bare NiO(100) slab, recoil ejection of O from the surface, 1.38 nm² slab at 0 K, outermost O launched along the outward normal, 5 bonds to substrate Ni / r2SCAN / mean length of its O-Ni bonds to the surface (before the kick): 2.07 Å / net Bader charge of the kicked oxygen atom prior to recoil: -1.22 e / average Bader charge on the bonded Ni neighbours prior to recoil: 1.21 e
single-silanol-terminated (101) surface of α-cristobalite SiO₂ with a hydroxyl density of 4.9 nm⁻², etch step (*O)TiF3 + HF(g) + H2O(g) → *OH + H2O(g) + TiF4(g) (HF breaking the last Ti-O back bond, with H2O as the proton's relay; once the site has reacted with 2 HF; Ti in place of the reacting Si atom; the site also has a dative bond to *OH), 1.63 nm² slab model / HSE06-D3(BJ)//r2SCAN+rVV10 with a ωB97M-V cluster correction (remark: not checked against measurements) / total adsorption energy of the two co-adsorbed reactants (negative for exothermic adsorption): -1.13 eV / energy of the separated products relative to the separated reactants: 0.45 eV / ΔE_rxn from isolated reactants to adsorbed products (before desorption): -1.36 eV / total desorption energy of the two gaseous products: 1.81 eV
Ta(NMe2)5 adsorbed on hydroxylated anatase TiO2(001), with 4.7 terminal OH per nm², non-dissociative adsorption, θ = 0.78 nm⁻² / r2SCAN+rVV10 (remark: the gap nearly closes, so it's sensitive to the cell and method; the real surface's reconstruction is left out; at best metastable, as a reacted form is lower in r2SCAN+rVV10) / deformation energy of the surface: 0.02 eV / E_def(adsorbate): 0.01 eV / adsorbate-slab interaction energy, excluding deformation energies: -0.91 eV / dispersion component of the adsorption energy from the nonlocal correlation functional: -0.68 eV
c-Si, interstitial Pt atom (Ptᵢ) / HSE06 (remark: this charge state isn't settled) / Pt–Si nearest-neighbour bond length for charge +2: 2.36 Å / Pt–Si nearest-neighbour bond length for charge +1: 2.39 Å
N–Te pair (neutral atoms, isolated), pair energy minus the sum of the isolated-atom energies, lowest state found / scalar-relativistic r2SCAN (remark: not checked against measurements) / pair potential V(r) at r = 0.45 Å: 1033.1 eV / pair potential V(r) at r = 0.5 Å: 767.0 eV / pair potential V(r) at r = 0.6 Å: 435.3 eV / pair potential V(r) at r = 0.7 Å: 259.4 eV / pair potential V(r) at r = 0.8 Å: 162.1 eV / pair potential V(r) at r = 0.9 Å: 104.0 eV
H-covered Si(001)-2×1, reaction H* + H* → H2(g) (recombinative desorption) at the two atoms of one dimer (Si-H and Ge-H), 2.36 nm² cell / ωB97M-V//r2SCAN+rVV10 (remark: r2SCAN+rVV10 missed its lab check on barriers; a higher saddle may lie on the way; other bonds change too; the surface rearranged as it relaxed) / energy barrier: 2.53 eV / reverse barrier from the adsorbed products: 0.63 eV
oxygen vacancy with 2 incorporated hydrogen atoms near the interface of amorphous HfO₂ on amorphous InGaZnO₄, d_int = 2.4 Å (in a-InGaZnO₄, from interface #1) / HSE06 (remark: one site in one model; shallow levels aren't counted; the passivant doesn't stay bonded at the defect; includes a wider rearrangement of the stack) / stable charge q between the valence and conduction band edges of a-InGaZnO₄: 4 e
transfer of a single iodine atom from adsorbed Al(CH₃CH(CH₃)O)I2 to the aluminum-terminated Al₃Ti(110) surface leaving adsorbed Al(CH₃CH(CH₃)O)I / optB88-vdW//rev-vdW-DF2 (remark: this method puts whole depositions too far uphill) / reaction energy relative to isolated adsorbed species, without coadsorbate interactions: 0.19 eV
gaseous Ni(CH2CHCH2)2 / PBE0-D3(BJ) / total dipole moment: 0.01 D / HOMO energy: -6.37 eV / calculated E_LUMO − E_HOMO: 6.18 eV / zero-point energy: 371.0 kJ mol⁻¹ / S° at 298 K: 355 J/(mol K)
1,5-cyclooctadiene (cod) adlayer on Rh(211), 1.78 nm² cell, cod: 1,5-cyclooctadiene / optB88-vdW//rev-vdW-DF2 (remark: not checked against measurements) / integral adsorption energy per adsorbate at 0.6 nm⁻² (negative if bound): -2.67 eV / integral adsorption energy per adsorbate at 1.1 nm⁻² (negative if bound): -2.67 eV / integral adsorption energy per adsorbate at 1.7 nm⁻² (negative if bound): -2.48 eV / integral adsorption energy per adsorbate at 2.2 nm⁻² (negative if bound): -2.36 eV / integral adsorption energy per adsorbate at 2.8 nm⁻² (negative if bound): -2.06 eV
gaseous Mo(OH)3, name: trihydroxomolybdenum / CCSD(T)//ωB97X-D3(BJ) (remark: not checked against measurements; a ground state's spin is unsure) / IP_ad: 7.53 eV
single Re atom on free-standing ML 1H-MoS₂ with one empty S column / RPBE on r2SCAN+rVV10 geometries (remark: not checked against measurements; leaving the opening costs more) / through-plane migration barrier across the sheet from the landing site: 2.43 eV
TiN [#225], mode I cleavage on (110), both surfaces Ti–N terminated, initial interplanar distance 1.50 Å at the cleavage plane / r2SCAN (remark: not checked against measurements; r2SCAN probably overstates the clean faces' magnetism) / Griffith work of fracture after relaxation in a 1×1 in-plane cell (both fracture surfaces together): 5.96 J m⁻² / ideal work of separation W_sep to create two unrelaxed surfaces: 6.62 J m⁻² / ideal cleavage strength (rigid separation): 47.1 GPa / critical opening δc at peak cohesive stress: 0.54 Å / unrelaxed cleavage energy per broken bond: 1.31 eV
amorphous oxide with a metal composition of In:Ga:Zn = 1:3:6, In atom (bonded to 5 O; 3.29 Å from the defect) at interstitial H (charge -1; as H on metal; nearest metals Ga at 1.6 Å, Ga at 2.3 Å, Zn at 2.6 Å, Zn at 3.1 Å and Zn at 3.3 Å) / LAK on r2SCAN geometries (remark: such values missed their lab check, which had only other elements; a learned potential made the glass; usually not the lowest form at this charge) / C_Q(¹¹⁵In): 179 MHz
a-InGaZnO₄ model prepared by cooling at 270 K/ps, Ga atom (bonded to 5 O; to 4 O without the defect; 2.51 Å from the defect) at interstitial H (charge -1; as a hydroxyl; nearest metals Zn at 2.1 Å, Ga at 2.3 Å, Ga at 2.5 Å, In at 2.9 Å and In at 3.2 Å) / LAK on r2SCAN geometries (remark: such values missed their lab check; a learned potential made the glass; metals trap two of the electrons, and in HSE06 such forms are almost never as stable as charge +1; includes a lasting rearrangement of the glass) / NQCC C_Q for Ga-71: -16.9 MHz
Sb–Hg pair (neutral atoms, isolated), CM-frame energies, classical scattering off the repulsive wall of the lowest electronic state found / scalar-relativistic LDA (remark: not checked against measurements) / σm at 100 eV: 5.80 Å² / σm at 300 eV: 3.87 Å² / σm at 1000 eV: 2.25 Å² / σm at 3000 eV: 1.26 Å²
LuRh₃B₂ [#191], cell and coordinates from the r²SCAN meta-GGA / PBEsol + Boltzmann transport with a constant relaxation time (remark: the same calculation in r2SCAN missed its lab check on Hall coefficients for a constant mean free path; may not be converged; so anisotropic that a polycrystal's value can lie far from the mean) / normal Hall coefficient at 295 K (low field along a, negative for n-type conduction): 1.65 ×10⁻¹⁰ m³/C / 295 K low-field ordinary Hall coefficient (B along c, electrons negative, holes positive): -0.131 ×10⁻¹⁰ m³/C / direction-averaged initial slope dρ_H/dB of the ordinary Hall resistivity at 295 K (negative if electron-like): 1.06 ×10⁻¹⁰ m³/C
first intermediate in the aqueous cleavage of the Si-O bond of Si(CH2SiH3)(OH)2-OSiH3 (a cluster model of a low-k film or a silane's monolayer) by HF2⁻, 3 further explicit waters, etchant at 1 mol/L, associative path; at this point: adduct / ωB97M-V/SMD//B3LYP-D4 / Wiberg index of the scissile Si–O bond to the leaving group: 0.68 / IAO net charge q(Si) of the central atom: 1.82 e / charge of the departing O atom in the intrinsic atomic orbital basis: -1.02 e / Wiberg bond index (WBI) for the new Si-F bond: 0.48
monoclinic HfO2 [P21/c], Al on Hf's site next to F on O's site, in its lowest form at each charge / DD-r2SCAN (remark: not checked against measurements) / lowest principal value of the force dipole tensor at defect charge q = 0 (positive when it dilates the crystal): -11.5 eV / P2 (q = 0), elastic dipole tensor eigenvalue with P1 ≤ P2 ≤ P3 (positive for expansion): -5.3 eV / highest principal component of the elastic dipole tensor, P_max (charge state 0, positive for expansion of the host): 0.7 eV
clean (111) surface of iridium, C atom (bonded to 3 H and Si; one of 2 alike) of intact adsorbed SiMe2(NMe2)2, adsorption density 0.98 nm⁻² / r2SCAN ΔSCF on r2SCAN+rVV10 geometries (remark: not checked against measurements; the hole is probably overscreened in this small cell) / C 1s CLS (reference: C bonded to 3 H and Si in gaseous BDMADMS, adsorbate-free surface WF added): 0.33 eV / final-state (screening) part of the C 1s shift (relative to C bonded to 3 H and Si in gaseous SiMe2(NMe2)2, after adding the adsorbate-free surface's work function): -2.04 eV
gas-phase electron-impact dissociative ionization e + TiF₃(NH₃) → TiF₃⁺ + NH₃ + 2e / B2GP-PLYP-D3(BJ)//ωB97X-D3(BJ) (remark: not checked against measurements) / reaction threshold energy from thermochemistry at 0 K: 10.40 eV
O vacancy near the amorphous Al₂O₃/amorphous InGaZnO₄ interface, a-Al₂O₃ side, 3.1 Å from interface 2, site with 3 Al nearest neighbors, Fermi level at the valence band maximum of a-InGaZnO₄, O₂ molecule reference / HISS (remark: one site in one model; not checked against measurements) / formation energy (q = +1): 1.85 eV / formation energy (q = 0): 6.11 eV
clean (111) surface of copper, adsorbed atomic H, adsorption density 1.14 nm⁻² / r2SCAN on r2SCAN+rVV10 geometries / electron work function (EWF) with adsorbate: 4.84 eV
near-interface In_Hf in an a-HfO₂/a-InGaZn₄O₇ stack, at a depth of 0.7 Å in amorphous HfO₂ from interface 1, 5-fold coordinated by O / HSE06 (remark: one site in one model) / integrated spin density in charge state +1: 0.00 μ_B / length of the shortest bond formed by the In atom, with O, charge state +1: 2.025 Å / net atomic charge on the In atom from IAO population analysis, charge state +1: 1.14 e